Simulation summary

According to PBEsol ΔSCF on r²SCAN+rVV10 geometries, an O atom (in a molecule with no bond to the surface; bonded to 2 H; accepting 2 H bonds from O, donating an H bond to O) of intact adsorbed H2O on α-cristobalite SiO₂(101) surface with 4.9 single silanol groups per nm² (0.61 nm⁻² coverage) (remark: not checked against measurements) has an O 1s BE shift from O with 2 bonded H neighbors in H₂O vapor of -0.14 eV.
According to LAK ΔSCF on r²SCAN geometries, an O atom (neighbours Ga at 1.84 Å (which has 4 O), Zn at 1.87 Å (4 O), Zn at 1.99 Å (4 O); 2.63 Å from the defect) at an O vacancy (charge +2; the missing O was bonded to 1 Ga and 2 Zn; nearest metals Zn at 2.1 Å, Ga at 2.5 Å, Zn at 2.5 Å, Ga at 2.6 Å and Ga at 3.7 Å) in amorphous oxide of Ga and Zn in the atomic ratio 1:2 (remark: not checked against measurements; a learned potential made the glass; without the cell's charged background, about 0.2 eV higher per unit of positive charge) has an O 1s XPS binding energy shift vs. the mean over O atoms in the defect-free film of 0.28 eV.
According to HSE06 ΔSCF on r²SCAN geometries, an O atom (neighbours Ga at 1.88 Å (which has 4 O), Ga at 2.00 Å (3 O), Zn at 2.08 Å (4 O), Zn at 2.30 Å (4 O); 2.47 Å from the defect) at an O vacancy (charge 0; the missing O was bonded to 2 Ga and 2 Zn; nearest metals Ga at 1.5 Å, Zn at 1.8 Å, Zn at 1.9 Å, Ga at 2.4 Å and Zn at 3.5 Å) in amorphous InGaZnO4 (cooled at 3 K/ps) (remark: not checked against measurements; a learned potential made the glass) has an O 1s XPS binding energy shift vs. the mean over O atoms in the defect-free film of 0.27 eV.
At the LAK ΔSCF on r²SCAN geometries level, an O atom (of a hydroxyl; neighbours Ga at 1.86 Å (which has 4 O), Zn at 1.93 Å (4 O); H at 0.994 Å; 0.99 Å from the defect) at interstitial H (charge -1; as a hydroxyl; nearest metals Ga at 2.4 Å, Zn at 2.6 Å, In at 2.8 Å, In at 2.9 Å and Ga at 3.2 Å) in In-Ga-Zn oxide (amorphous, 1:4:1 metal atomic ratio) (remark: a learned potential made the glass; metals trap two of the electrons, and in HSE06 such forms are almost never as stable as charge +1; without the cell's charged background, about 0.2 eV higher per unit of positive charge) shows an O 1s XPS binding energy shift vs. the mean over O atoms in the defect-free film of 0.87 eV.
According to r²SCAN ΔSCF, an O atom (neighbours In at 2.04 Å (which has 4 O), In at 2.08 Å (6 O), In at 2.15 Å (5 O); 2.31 Å from the defect) at an O vacancy (charge 0; the missing O was bonded to 4 In; nearest metals In at 1.8 Å, In at 2.0 Å, In at 2.6 Å, In at 3.0 Å and In at 3.7 Å) in amorphous In2O3 (remark: not checked against measurements; a learned potential made the glass; it may ionize in a larger cell) has an O 1s XPS binding energy shift vs. the mean over O atoms in the defect-free film of 0.33 eV.
According to r²SCAN ΔSCF, an O atom (of a hydroxyl; neighbours Zn at 2.04 Å (which has 5 O), Zn at 2.05 Å (4 O), In at 2.14 Å (5 O); H at 0.991 Å; 0.99 Å from the defect) at interstitial H (charge +1; as a hydroxyl; nearest metals In at 2.5 Å, Zn at 2.5 Å, Zn at 2.5 Å, Zn at 2.7 Å and In at 2.8 Å) in In-Ga-Zn oxide (amorphous, 1:1:4 metal atomic ratio) (remark: a learned potential made the glass; includes a lasting rearrangement of the glass; without the cell's charged background, about 0.2 eV higher per unit of positive charge) has an O 1s XPS binding energy shift vs. the mean over O atoms in the defect-free film of 1.29 eV.
According to HSE06 ΔSCF, an O atom (bonded to 1 H at 0.98 Å, 2 Al at 1.86 to 1.97 Å and 1 Zr at 2.69 Å; bonded to the added H; 1.2 Å into the amorphous Al2O3 from the interface) at interstitial H (charge +1; 1.5 Å into the amorphous Al2O3 from the interface) in a stack of orthorhombic Hf0.5Zr0.5O2(100) on amorphous Al2O3 (remark: atoms' shifts narrowly missed their lab check; one small model of the interface; the alloy is an ordered stand-in) has a ΔE_B(O 1s) relative to the same atom in the defect-free system of 2.67 eV.
At the HSE06 ΔSCF on r²SCAN geometries level, an O atom (of a hydroxyl; neighbours Ga at 1.93 Å (which has 5 O), Zn at 1.93 Å (4 O); H at 0.966 Å; 0.97 Å from the defect) at interstitial H (charge -1; as a hydroxyl; nearest metals Zn at 2.4 Å, Ga at 2.4 Å, Zn at 2.6 Å, Ga at 2.9 Å and Zn at 3.2 Å) in amorphous In-Ga-Zn oxide (In:Ga:Zn = 1:3:6) (remark: a learned potential made the glass; it may ionize in a larger cell; metals trap two of the electrons, and in HSE06 such forms are almost never as stable as charge +1; without the cell's charged background, about 0.2 eV higher per unit of positive charge) shows an O 1s XPS binding energy shift vs. the mean over O atoms in the defect-free film of 1.24 eV.
At the PBEsol ΔSCF on r²SCAN geometries level, the In_Sn-Nb_Sn associate in rutile SnO₂ (P4₂/mnm) (charge 0, atom: O with 1 Nb at 1.91 Å, 1 Sn at 2.08 Å and 1 In at 2.25 Å, 1.9 Å from the defect) (remark: such values missed their lab check) shows an O 1s BE shift vs. pristine crystal of -0.01 eV.
According to PBEsol ΔSCF on r²SCAN geometries, the point defect Pt_Hf in monoclinic ordered Hf₀.₅Zr₀.₅O₂ (Pc) (polar orthorhombic phase, Hf and Zr in alternate (001) planes, charge 0, atom: O with 1 Pt at 2.00 Å and 2 Zr at 2.04 to 2.21 Å, 2.0 Å from the defect) (remark: such values missed their lab check) has an O 1s binding energy shift with respect to the corresponding site in the pristine bulk of 0.48 eV and an O 1s core-level binding energy shift relative to the average over O sites in the perfect crystal of 0.26 eV.
According to PBEsol ΔSCF on HSE06+D3(BJ) geometries, an O atom (bonded to 2 Hf at 1.94 to 1.99 Å with an angle of 110°; 0.0 Å from the defect's centre; 1.2 Å into the amorphous HfO2 from the interface) at an O dangling bond (backed by two Hf) (charge -1; 1.2 Å into the amorphous HfO2 from the interface) in a stack of a-HfO₂/ML-MoS₂ (remark: atoms' shifts narrowly missed their lab check; one small model of the interface) has a ΔE_B(O 1s) relative to the same atom in the defect-free system of -2.30 eV, an O 1s ΔBE, initial-state part (with defect minus without, same atom) of -1.48 eV and an O 1s ΔBE, final-state part (with defect minus without, same atom) of -0.82 eV.
At the HSE06 ΔSCF on r²SCAN geometries level, the Sn_Hf-Hᵢ associate in baddeleyite-type HfO₂ (charge +1, atom: O with 1 H at 0.98 Å, 1 Sn at 2.17 Å and 2 Hf at 2.20 to 2.27 Å, 1.0 Å from the defect) (remark: such values missed their lab check) shows an O 1s binding energy shift with respect to the corresponding site in the pristine bulk of 2.66 eV and an O 1s core-level binding energy shift relative to the average over O sites in the perfect crystal of 2.41 eV.
At the LAK ΔSCF on r²SCAN geometries level, an O atom (neighbours Zn at 1.91 Å (which has 4 O), Zn at 1.97 Å (3 O), In at 2.18 Å (5 O), In at 2.48 Å (6 O); 3.02 Å from the defect) at interstitial H (charge -1; as H on metal; nearest metals Zn at 1.6 Å, Zn at 1.8 Å, In at 2.6 Å, In at 2.8 Å and Zn at 3.2 Å) in amorphous In-Zn oxide (In:Zn = 1:1) (remark: not checked against measurements; a learned potential made the glass; usually not the lowest form at this charge; includes a lasting rearrangement of the glass; without the cell's charged background, about 0.2 eV higher per unit of positive charge) shows an O 1s XPS binding energy shift vs. the mean over O atoms in the defect-free film of 0.16 eV.
According to PBEsol ΔSCF on r²SCAN geometries, an O atom (bonded to 1 Si at 1.66 Å and 2 Hf at 2.09 to 2.17 Å; bonded to the added Si; 3.9 Å into the amorphous HfO2 from the electrode's outer plane) at Si on Hf's site (3.1 Å into the amorphous HfO2 from the electrode's outer plane) in a stack of metal-insulator-metal stack (amorphous HfO₂, TiN(001) electrodes, O excess of 5.2 atoms/nm²) (remark: atoms' shifts narrowly missed their lab check; one small model of the interface; the stack has a lower, rebuilt form) has a ΔE_B(O 1s) relative to the same atom in the defect-free system of 0.73 eV, an O 1s ΔBE, initial-state part (with defect minus without, same atom) of 0.32 eV and an O 1s ΔBE, final-state part (with defect minus without, same atom) of 0.41 eV.
According to HSE06 ΔSCF on r²SCAN geometries, an O atom (neighbours In at 2.16 Å (which has 5 O), In at 2.16 Å (5 O), Ga at 2.17 Å (5 O), In at 2.24 Å (6 O)) in In-Ga-Zn oxide (amorphous, 3:1:2 metal atomic ratio) (no defects, quench #4) (remark: not checked against measurements; a learned potential made the glass) has an O 1s XPS binding energy shift vs. the mean over O atoms in the defect-free film of -0.50 eV.
At the HSE06 ΔSCF level, an O atom (bonded to 1 H at 0.98 Å, 1 Al at 1.97 Å and 1 In at 2.06 Å; bonded to the added H; 2.0 Å into the amorphous In3GaZn2O8 from the interface) at an O vacancy with added H (charge +3; 2.2 Å into the amorphous In3GaZn2O8 from the interface) in a stack of amorphous Al₂O₃ on an amorphous In₃GaZn₂O₈ substrate (remark: atoms' shifts narrowly missed their lab check; one small model of the interface; includes a wider rearrangement of the stack; atoms move off their sites; the passivant doesn't stay bonded at the defect) shows an O 1s binding energy shift relative to the average inside the defect-free amorphous In₃GaZn₂O₈ of 2.50 eV.